Calculated properties

Within DFT (r2SCAN), silicon(IV) selenide in I4̄2d, no. 122 (at 6 GPa) is found to have a lowest optical phonon at the zone centre (negative if imaginary) of 90.82 cm⁻¹, a mean lattice thermal conductivity at 300 K of 8.074 W/(m K), a lattice thermal conductivity across the c axis at 300 K of 6.865 W/(m K), a lattice thermal conductivity along the c axis at 300 K of 10.49 W/(m K) and a mean lattice thermal conductivity at 300 K with a single isotope of each element of 8.602 W/(m K). CuGaO2 in I-42d was studied in PET-OMat-S (machine-learned potential), where its lowest optical phonon at the zone centre (negative if imaginary) equals -57.52 cm⁻¹. CsBi2F7 in Cmmm (-0.75% uniaxial strain along [001]) was studied in hybrid DFT (HSE06), where its lowest optical phonon at the zone centre (negative if imaginary) equals -47.22 cm⁻¹. Cd₂AgGaTe₄ in I4̄2m, no. 121 (on the lattice of Mg2AgGaTe4) was studied in DFT (r2SCAN), where its lowest optical phonon at the zone centre (negative if imaginary) equals 29.29 cm⁻¹. Within DFT (PBEsol), K₂NaLuF₆ in I4/m, no. 87 (on the lattice of Rb2NaLuF6) is found to have a lowest optical phonon at the zone centre (negative if imaginary) of -54.44 cm⁻¹, a mean electronic relative permittivity of 2.042, a long-wavelength refractive index (mean over directions) of 1.429 and a birefringence (extraordinary less ordinary index) of 0.006. Within DFT (PBEsol), Fe₃Sn₂Pb in P6̄m2, no. 187 is found to have a lowest optical phonon at the zone centre (negative if imaginary) of 78.70 cm⁻¹. Within DFT (r2SCAN), KAuTe₂ in P4/mbm, no. 127 is found to have a lowest optical phonon at the zone centre (negative if imaginary) of 15.34 cm⁻¹, a mean lattice thermal conductivity at 300 K of 1.426 W/(m K), a lattice thermal conductivity across the c axis at 300 K of 0.422 W/(m K), a lattice thermal conductivity along the c axis at 300 K of 3.434 W/(m K) and a mean lattice thermal conductivity at 300 K with a single isotope of each element of 1.433 W/(m K). Within PET-MAD-S 1.6 (machine-learned potential), Cu₂In in Cmcm, no. 63 is found to have a lowest optical phonon at the zone centre (negative if imaginary) of 84.43 cm⁻¹.